Calculated properties

| compound | space group | case | method | remark | result |
|---|---|---|---|---|---|
| V_O + 2 H near the a-ZrO₂/a-SiO₂ interface | - | d_int = 0.3 Å (in a-ZrO₂, from interface #1) | r²SCAN | one site in one model; the glass itself may hold the carrier; the same calculation in HSE06 missed its lab check | transition level above valence band of amorphous ZrO2 (0/-2) 3.73 eV |
| Si DB with N_2O backbonding near the Si₄O₅N₂/Si(001) interface | - | 1.9 Å into the amorphous Si4O5N2 from interface 1, total charge 0, reaction: Si-H + H2S → Si-SH + H2 | HISS + transition-state theory with a kT/h prefactor | one path at one site in one model; an end point may not be fully relaxed; not checked against measurements | log10 of the zero-point-corrected forward rate per second (at 125 °C) -17.8; log10 of the zero-point-corrected forward rate per second (at 400 °C) -5.0 |
| amorphous SiO2 with 4.1 F per nm² | - | etch step (*O)3SiF + HCl(g) → (*O)2SiClF + *OH (HCl breaking the Si-O back bond), at the Si that starts bonded to F at 1.56, O at 1.61, O at 1.62 and O at 1.64 Å, whose 1.64 Å bond breaks, 1.45 nm² cell | r2SCAN+rVV10 | one patch of a glass that a learned potential made; one site of one small amorphous model; the surface is metastable, as it has a lower form; charges from the smooth valence density | total Bader charge of the atoms that came from the gas (at the transition state) -0.03 e; total Bader charge of the atoms that came from the gas (with the products adsorbed) -0.07 e |
| WSi₂ | I4/mmm | Cd substitutional on W | RPBE on r2SCAN geometries | not checked against measurements; may not be converged with the cell's size | solution energy (against bulk Cd and bulk W) 4.67 eV |
| the reaction Al(Me-amd)I2* → AlI2* + Me-amd* on Al-terminated NiAl(100) | - | Me-amd: N,N'-dimethylacetamidinate | harmonic transition-state theory on rev-vdW-DF2 | this method missed its lab check on barriers; the surface itself rearranges; only an estimate, as no saddle converged; further bonds break past the saddle | log10 of the reaction probability per collision from the gas (300 °C) 0.0 |
| the gas-phase reaction Mn(CF3)(CO)5 → Mn(CF3)(CO)4 + CO | - | - | a collision-limit estimate on ωB97M(2)//PBE0-D3(BJ) | not checked against measurements | log10 of an upper bound on the high-pressure rate constant in s⁻¹ (200 °C) -0.6; log10 of an upper bound on the high-pressure rate constant in s⁻¹ (300 °C) 2.7; log10 of an upper bound on the high-pressure rate constant in s⁻¹ (400 °C) 5.0 |
| dissociation of adsorbed SiH₂Cl₂ into adsorbed SiH₂Cl and adsorbed Cl on the Si-terminated (011) surface of PtSi (b < a < c setting) precovered with 15.8 Si per nm² | - | surface cell area 1.58 nm² | optB88-vdW//rev-vdW-DF2 | not checked against measurements; the surface itself rearranges; the layer rearranges into a lower form than its reference; the search may have missed a lower arrangement of the layer | reaction energy (each species adsorbed separately) -1.44 eV |
| clean CaO(100) | - | reaction Ca* + 2 HCl(g) + CO(g) → Ca vacancy holding 2 H + CaCl2(CO)(g) at a top Ca atom (originally bonded to 5 O), 1.37 nm² surface cell | ωB97M-V//r2SCAN+rVV10 | not checked against measurements | overall reaction energy per atom removed -0.15 eV |
| AlN(0001) surface with three F atoms per four surface Al atoms | - | surface Al atom (bonded to F and 3 N; 1.7 Å below the adsorbate-free surface's top heavy atom; one of 5 alike) beside intact adsorbed SiH2Cl2, surface coverage 1.00 nm⁻² | PBEsol ΔSCF on r2SCAN+rVV10 geometries | its lab check passed, but had no case like this; the slab has an unscreened polarization field; the slab's own field lowers the top's lines by roughly 0.55 eV against the substrate's; at best metastable, as a reacted form is lower; a bond of the surface opens | core-level Al 2p3/2 binding-energy shift (relative to the substrate's own line) -0.38 eV |
| W | Pm-3n | Ga on W's site, the lowest of the inequivalent sites | optB86b-vdW on r2SCAN geometries | not checked against measurements | solution energy (against bulk Ga) 0.60 eV |
| diamond cubic Si | Fd3̄m | complex formed by substitutional Sn and the F interstitial, overall spin moment 1 μB when the defect charge is 0, 0 μB when it is -1, metastable arrangement when it is 0 | HISS | one charge is never the lowest (negative U); such values missed their lab check | emission width at 0 K (electron capture at charge 0) 0.19 eV |
| monoclinic HfO₂ | P2₁/c | complex formed by a La substitutional on Hf and the Cu interstitial, M_tot = 1 μ_B at q = -1, M_tot = 0 μ_B at q = -2 | HSE06 + one-dimensional multiphonon theory | one charge is never the lowest (negative U); such values missed their lab check badly, and real capture can be far faster | direct multiphonon capture cross-section at 300 K (electron capture at charge -1) 2.8e-16 cm²; direct multiphonon capture cross-section at 150 K (electron capture at charge -1) 8.1e-17 cm²; direct multiphonon capture cross-section at 450 K (electron capture at charge -1) 4.3e-16 cm²; direct multiphonon capture coefficient at 300 K (electron capture at charge -1) 2.6e-09 cm³/s; activation energy of the capture cross-section near 300 K (electron capture at charge -1) 0.03 eV |
| ordered Hf₀.₅Zr₀.₅O₂ | Pc | complex formed by a Si substitutional on Hf and an O vacancy, O site, 2 Hf + 1 Zr neighbours at a mean 2.11 Å, net moment 0 μB at charge 0 and 1 μB at charge -1, metastable form at charge -1 | HSE | it has rearranged away from the named sites; such energies were too low in their lab check | vertical photoionization energy (electron release from charge -1) 1.44 eV |
| β-Ga2O3 | C2/m | S on O's site next to a vacancy of Ga, on the Ga site with 4 O neighbours at a mean 1.84 Å and the O site with 3 Ga neighbours at a mean 1.87 Å, net spin 0 μB at charge +1 and 1 μB at charge 0 | DD-r2SCAN | one charge is never the lowest (negative U); the same atoms are lower as another defect; a lower electronic state was found; it has rearranged away from the named sites; from an extrapolated curve; such values missed their lab check | relaxation energy (charge 0, from the geometry of charge +1) 2.94 eV; Huang Rhys factor (charge 0, from the geometry of charge +1) 71 |
| decomposition of surface-bound CH₃CH₂I to surface-bound CH₃CHI and H on Mo(110) with 1.8 coadsorbed CH₂CHCHCH₂ per nm² | - | surface cell area 1.12 nm² | harmonic transition-state theory on optB88-vdW//rev-vdW-DF2 | the same calculation in rev-vdW-DF2 missed its lab check on clean surfaces' barriers; the layer has a lower arrangement that the search missed; any barrier to entering the layer is left out; only an estimate, as no saddle converged; may be too fast, as any rise to the separated fragments isn't counted; a reactant or product has no intact minimum; further bonds break past the saddle | log10 of the reaction probability per collision from the gas (300 °C, if the layer doesn't block it) 0.0 |
| thermal ALD of Rh on Rh(100) from Rh(C2H4)2(acac), then O2, then H2 | - | doses: 10 Pa for 2 s then 100 Pa for 10 s then 100 Pa for 10 s, with 5 s purges, acac: acetylacetonate | a mean-field microkinetic model on rev-vdW-DF2 (worse than guessing on published processes) | this model missed its lab check; the model has no sink for the precursor's carbon, so any that stays limits growth; no sign that the precursor is stable; saturation is unsure, as dense layers rebuild the surface; the precursor may go on decomposing, so the real window may end far lower; the film may be impure | highest temperature of the ALD window (scanned from 50 to 400 °C) 400 °C |
| Ru(0001) slab with an ordered (2×2) overlayer of O adatoms in threefold hcp positions (¼ monolayer) | - | surface Ru atom (bonded to O and 9 Ru, and to Br of the adsorbate; 1.1 Å below the adsorbate-free surface's top heavy atom; one of 3 alike) beside reacted TiBr4 (split into Br3Ti (on O and Ru) and Br (on Ru)), surface coverage 0.99 nm⁻² | r2SCAN on r2SCAN+rVV10 geometries | other products may be lower | Bader charge of Ru (ground state) 0.31 e; Bader charge of Ru (with the core hole, counting its charge) -0.01 e; range of the initial-state Ru 3d5/2 shifts over the like atoms (highest less lowest) 0.18 eV |
| F diffusion into the Si-terminated NiSi₂(111) surface | - | most weakly bound atom of a 5.9 atoms/nm² F adlayer (3 per cell), the rest remaining adsorbed, from its most stable subsurface site within 2.58 Å of the surface to its most stable site at a depth of 2.58–5.16 Å | BEEF-vdW on rescaled rev-vdW-DF2 geometries | not checked against measurements; a whole plane shifted sideways, so it may depend on the slab's size | overall barrier (without zero-point energy) 0.92 eV |
| indium gallium oxide (amorphous, 1 In per 2 Ga) | - | O atom (bonded to 1 In and 2 Ga at 1.79 to 2.11 Å), quenched sample no. 7, free of defects | r²SCAN | such values missed their lab check; a learned potential made the glass | quadrupole coupling C_Q of ¹⁷O 5.53 MHz; field-gradient asymmetry η 0.52 |
| fluorine interstitial in a-InGaZnO₄ | - | site where it relaxes to a fluoride ion in charge state -1, d(F–In) = 2.10, 2.32 Å, d(F–Zn) = 2.24 Å, EF = E_CBM, μ_F = ½E(F₂) | HSE | a learned potential made the glass; not checked against measurements; one site in one model; includes a lasting rearrangement of the glass | formation energy (charge -1) -3.40 eV |
| gaseous Zr(C6H6NO)2(OiPr)2 (C6H6NO has SMILES Cc1cccc([O-])n1) | - | from the crystal with space group P21/c, 8 formula units per primitive cell, hypothetical packing copied from the Ti analogue | rev-vdW-DF2 | - | dipole moment 2.83 D; mean Zr-O bond length 2.041 Å; mean Zr-N bond length 2.383 Å |
| substitutional chlorine impurity (Cl_O) in an amorphous oxide of Ga and Zn in the atomic ratio 5:1 | - | site-averaged value | HISS | a learned potential made the glass; not checked against measurements; a lower hop is often missed; one hop doesn't show how mobile it is | lowest single-hop barrier (charge +1, Cl moves to another place) 1.65 eV |
| 4H-SiC | P6₃mc | complex formed by a B substitutional on Si and a Mg substitutional on Si, 4H polytype, charge +1, spin 1, on the quasi-cubic site of Si and the quasi-cubic site of Si, about C1 symmetry, nucleus: B with 4 C at 1.62 to 1.82 Å, part of the defect, 3.62 Å from the atom with the most spin | HSE | - | quadrupole coupling eQVzz/h of ¹¹B 2.09 MHz; field-gradient asymmetry η 0.29; net spin on the atom (in its Voronoi cell) 0.000 electrons |
| reaction Al(hfac)Cl* → AlCl* + hfac* on Al/Cu-terminated θ-CuAl2(101) | - | hfac: hexafluoroacetylacetonate | r2SCAN+rVV10//rev-vdW-DF2 | the same calculation in rev-vdW-DF2 missed its lab check; the saddle has no imaginary mode on a rigid slab | activation barrier from the adsorbed reactant 1.55 eV |
| ZnSe (F-43m) with 6.25% of the Se atoms replaced by Br (1.4×10²¹ cm⁻³) | - | non-SOC calculation, ordered array of neutral impurities, host at its undoped r2SCAN lattice constants | r²SCAN | not checked against measurements; the sampled k-points may miss some valleys | Fermi level above the conduction band edge (undoped host with as many electrons in jellium) 1.354 eV |
| TiO₂(101) (anatase, clean surface) | - | O atom (bonded to Ru, and to Ti of the surface; one of 2 alike) of intact adsorbed RuO4, surface coverage 0.86 nm⁻² | PBEsol ΔSCF on r2SCAN+rVV10 geometries | not checked against measurements; less sure, as electrons probably drifted into a level that the hole pulls down | core-level O 1s binding-energy shift (relative to O bonded to Ru in gaseous RuO4) -1.43 eV |
| As₂Se₃ in non-crystalline form | - | reaction As-Se + H2 → As-H + H-Se of one molecule with one As-Se bond, 3 typical bonds, averaged | rev-vdW-DF2 on r2SCAN+rVV10 geometries | barely checked against measurements; a learned potential made the glass; probably about 0.2 eV too low, to judge by coupled cluster on molecules; many such bonds gave no path; at some sites the attacked bond doesn't fully break | transition-state energy (relative to the free gas and the empty glass) 1.53 eV; activation barrier (from the molecule's lowest state beside the bond) 1.12 eV |
| α-Al₂O₃ | R3̄c | complex formed by a Ga substitutional on Al and an Y substitutional on Al, charge -1, spin 1/2, about C1 symmetry, nucleus: O with 2 Al at 1.70 to 1.78 Å and 1 Y at 2.03 Å, 2.39 Å from the atom with the most spin | DD-PBE0 on HSE06 geometries | this charge is never the stable one | isotropic ¹⁷O hyperfine coupling a -79.8 MHz; axial ¹⁷O hyperfine coupling b (A∥ = a + 2b) -13.4 MHz; quadrupole coupling eQVzz/h of ¹⁷O -2.65 MHz; net spin on the atom (in its Voronoi cell) 0.097 electrons |
| F-adsorbed cubic TaN(100) (θ = 20.8 F/nm², initially adsorbate-free surface) | - | reaction F(g) → F(surface), 0.77 nm² surface cell | RPBE//r2SCAN+rVV10 | not checked against measurements; a rebuilt layer, which a real surface needn't reach; r2SCAN+rVV10's magnetism here may be an artefact; the slab may be too thin; the starting surface has a lower form | mean reaction energy (from zero up to this coverage) -5.17 eV |
| 2H-MoTe2 (P63/mmc) with Re on 2% of the Mo sites (2.6×10²⁰ cm⁻³) | - | bulk layered crystal, periodic array of neutral dopants, at the undoped r2SCAN+rVV10 lattice, site symmetry mm2, no spin-orbit coupling | LAK on r2SCAN+rVV10 geometries | not checked against measurements; another form is close in energy, and other methods may prefer it | calculated mean energy of the majority-spin impurity band in the gap (above the valence band edge) 0.41 eV; calculated bottom of the majority-spin impurity band in the gap (above the valence band edge) 0.38 eV; calculated top of the majority-spin impurity band in the gap (above the valence band edge) 0.43 eV; filling of the majority-spin impurity band in the gap 100 %; share on Re of the majority-spin impurity band in the gap 21 %; share on Re's neighbors of the majority-spin impurity band in the gap 10 % |
| c-BN | - | Mn substitutional on B, charge -1, spin 5/2, about Td symmetry, nucleus: B with 4 N at 1.56 to 1.57 Å, 4.44 Å from the atom with the most spin, mean of 12 alike | HSE | in a test radical the isotropic part was over 25% off the all-electron value | principal ¹¹B hyperfine value (smallest in size) -0.28 MHz; principal ¹¹B hyperfine value (middle in size) -0.32 MHz; principal ¹¹B hyperfine value (largest in size) 0.53 MHz; core-polarization part of the isotropic ¹¹B hyperfine coupling 0.01 MHz |
| Nb-for-W substitution in amorphous Ru₄₆W₂₈N₂₆ | - | sample mean, one value per site | PBEsol on r2SCAN geometries | not checked against measurements; a learned potential made the glass; only 2 sites gave a value | substitution energy (against bulk Nb and bulk W) -1.14 eV |